Simulation summary

DFT (r2SCAN) predicts that a (0001) slab of Co3Ni3Cu (P63/m) (film 10.0 angstroms in thickness) has a work function of 4.94 eV.